Formula & Symmetry & System & Theory & DOS within ~0.2 eV of E$_{F}$ [states/eV per atom] \\
\hline
TaPbO$_{3}$ & Pm$\bar{3}$m & under an applied pressure of 20 GPa & vdW-DF-cx & 0.398 \\